Simulation summary

formula	space group	system	functional	result
As2 Cs1 S3	Imm2	-	HSE	calculated band gap 2.5 eV
Li2MgCl4	Imma	-	r2SCAN+rVV10	formation energy per atom -2.2 eV atom⁻¹
Hg-Tl compound Hg3Tl	Cmcm	-	r²SCAN	mass density 11.94 g/cc; decomposition energy ΔEd (compound minus competing phases) 43 meV atom⁻¹; cohesive energy 0.86 eV atom⁻¹; density of states at the Fermi level 0.36 per eV per atom
LiYSi	P4/nmm	-	vdW-DF-cx	mass density 3.49 g/cc; decomposition energy ΔEd (compound minus competing phases) 43 meV atom⁻¹; density of states at the Fermi level 0.28 per eV per atom
nickel hafnium sulfide NiHf3S6	Pnma	-	HSE	calculated band gap 1.3 eV
As12 S8 Se1	P-1	-	r2SCAN+D4	formation energy per atom -0.1 eV atom⁻¹
Fe2WO6	Pbcn	elements: metals	r2SCAN+U	formation energy of the most stable exchange antisite pair 0.50 eV
B10 C10 Li14 Pt5	R-3m	-	r2SCAN+D4	cell volume per atom 9 Å³/atom
nickel germanide Ni5Ge3	R-3m	(10-17) surface, no spin	r²SCAN	surface energy γ 0.8 J m⁻²
magnesium zinc telluride Mg2ZnTe3	Cc	-	r2SCAN+rVV10	mass density 4.35 g/cc; decomposition energy ΔEd (compound minus competing phases) 14 meV atom⁻¹; cohesive energy 2.99 eV atom⁻¹
AlTaO4	P2/c	-	DD-RSH-CAM with spin-orbit coupling	calculated band gap 6.5 eV
Ag9 Mg1 Ru10 Sc10 Zr5	I4	-	r²SCAN	shear modulus 60 GPa; Young's modulus 156 GPa